First-principles data

tetragonal intermetallic Mn2RuAl2Ga in I4mm by PET-OMat-S (machine-learned potential) (remark: doubtful: the cell and its end members may not have kept one structure) => energy of mixing from Mn2RuAl3 and Mn2RuGa3 in the P4/mmm structure -2.856 meV/atom